When SbPbO2 (P63/mmc) is calculated with TPSS, the density of states N(E) averaged over approximately EF ± 0.2 eV is 0.315 states/eV per atom.

We ran GGA-PBE on AlTiZr2 (Fm-3m, no. 225) (remark: not the ground state) and found that its density of states N(E) averaged over approximately EF ± 0.2 eV is 1.156 states/eV per atom, its ⟨vF⟩ is 2.132 10⁵ m/s, its spin polarization near EF is -1.43 % and its max. atomic spin moment ms is 1.161 μB.

We ran GGA-PBEsol on GeNi4Si3 (R3, no. 146) and found that its density of states N(E) averaged over approximately EF ± 0.2 eV is 0.337 states/eV per atom.

When Pd2Si2Th (I4/mmm, no. 139) ((001) biaxial strain, ε = +2.4%) is calculated with AM05, the density of states N(E) averaged over approximately EF ± 0.2 eV is 0.427 states/eV per atom, the elastic strain energy is 11.64 meV atom⁻¹ and the mean in-plane normal stress in the tension-positive convention is 4.261 GPa.

When GeSi3W2 (Amm2, no. 38) ((100) biaxial strain, ε = -1.5%) is calculated with PBE+SOC, the density of states N(E) averaged over approximately EF ± 0.2 eV is 0.094 states/eV per atom.

When PdSe4Sn (P2/m, no. 10) is calculated with rev-vdW-DF2, the density of states N(E) averaged over approximately EF ± 0.2 eV is 0.256 states/eV per atom.

When an isolated sheet of MoReS4 is calculated with r²SCAN, the density of states N(E) averaged over approximately EF ± 0.2 eV is 0.470 states/eV per atom.

When CoNiSn2 (Pmm2, no. 25) (+1.2% [100] uniaxial strain) is calculated with DFT-LDA, the density of states N(E) averaged over approximately EF ± 0.2 eV is 0.651 states/eV per atom, the ⟨vF⟩ is 2.837 10⁵ m/s, the spin polarization near EF is -44.60 % and the max. atomic spin moment ms is 0.323 μB.

When As3InO4Se2 (Amm2) is calculated with DFT-LDA, the density of states N(E) averaged over approximately EF ± 0.2 eV is 0.099 states/eV per atom.

We ran optB86b-vdW on TiSi (titanium monosilicide) (Cmmm, no. 65) ((010) biaxial strain, ε = +0.5%) and found that its density of states N(E) averaged over approximately EF ± 0.2 eV is 0.553 states/eV per atom, its ⟨vF⟩ is 4.346 10⁵ m/s, its elastic strain energy is 0.230 meV atom⁻¹ and its mean in-plane normal stress in the tension-positive convention is 0.905 GPa.

When Ba2FeTaO6 (P4/mmm) (at 3 GPa) is calculated with GGA-PBEsol, the density of states N(E) averaged over approximately EF ± 0.2 eV is 0.249 states/eV per atom, the spin polarization near EF is -45.78 % and the max. atomic spin moment ms is 3.198 μB.

When CeOTe (P3m1, no. 156) ((11-20) biaxial strain, ε = +0.8%) is calculated with GGA-PBE (remark: doubtful), the density of states N(E) averaged over approximately EF ± 0.2 eV is 0.730 states/eV per atom and the spin polarization near EF is 30.88 %.

When C15 V2Zr (Fd-3m, no. 227) ((001) biaxial strain, ε = +1.2%) is calculated with DFT-LDA, the density of states N(E) averaged over approximately EF ± 0.2 eV is 1.723 states/eV per atom, the elastic strain energy is 1.771 meV atom⁻¹ and the mean in-plane normal stress in the tension-positive convention is 1.437 GPa.

We ran GGA-PBE on θ-Al2Cu (I4/mcm) and found that its density of states N(E) averaged over approximately EF ± 0.2 eV is 0.346 states/eV per atom.

We ran GGA-PBEsol on BaIrO4Sr (I4mm, no. 107) and found that its density of states N(E) averaged over approximately EF ± 0.2 eV is 0.533 states/eV per atom.

We ran DFT-LDA on GePb (P3m1, no. 156) (in the SnGe lattice) and found that its density of states N(E) averaged over approximately EF ± 0.2 eV is 0.314 states/eV per atom.